First-principles data

| Compound | Symmetry | Case | measured | Functional | Result |
|---|---|---|---|---|---|
| ReSi3 | Pm-3n | no spin | - | r2SCAN | theoretical density 8.48 g cm⁻³; cohesive energy Ec 5.22 eV/atom; N(EF) 0.296 per eV per atom |
| AlWO5 | Pc | - | - | HSE06+D3 | theoretical minimum direct band gap 1.81 eV; theoretical density 6.15 g cm⁻³ |
| Cu8Bi | C2/m | - | - | r2SCAN | average volume per atom 13.9 A^3/atom |
| SrZrO3 | R-3m | - | - | r2SCAN | theoretical minimum direct band gap 2.58 eV |
| Ni2SiO4 | P6_3mc | - | Ni2SiO4 (olivine, Pnma): shear modulus = 80 GPa (single crystal, 298 K, isotropic average) | r2SCAN+U | shear modulus 91 GPa; modulus of elasticity 235 GPa |
| AlN3 | C2 | - | - | r2SCAN | maximum local magnetic moment 0.28 Bohr magnetons; saturation magnetisation μ_0M_s 0.00 T |
| Fe3Rh4Cd | Im-3m | - | - | r2SCAN | E_form -0.16 eV/atom |
| ordered LaErMgIn0.5Al0.5 | P-4m2 | species: O2 | - | r2SCAN | energy liberated on incorporation of O2 13.12 eV per molecule; first-step O2 uptake by mass 3.0 % |
| Sc2Au3P4 | C2/m | - | - | r2SCAN+rVV10 | E_form -0.64 eV/atom |
| Ti3AlP4 | R-3m | - | - | r2SCAN+rVV10 | E_form -1.01 eV/atom |
| La2CuSiN4 | P-1 | - | - | r2SCAN | theoretical density 5.81 g cm⁻³; formation energy ΔEcp relative to the most competing phases 79 meV/atom; cohesive energy Ec 5.62 eV/atom |
| CuNbO4 | C2/m | - | - | r2SCAN | theoretical density 5.17 g cm⁻³; cohesive energy Ec 5.31 eV/atom; N(EF) 0.09 per eV per atom |